Calculated properties

FePd<sub>2</sub>Pt in P4/mmm, double counting: fixed, kelvin: 600 by r2SCAN+DMFT at 600 K with a fixed double counting, paramagnetic -> paramagnet's gap by DMFT 0.0 eV, paramagnet's largest lasting local moment along one axis by DMFT 2.95 μB, largest instantaneous local moment along one axis by DMFT 3.08 μB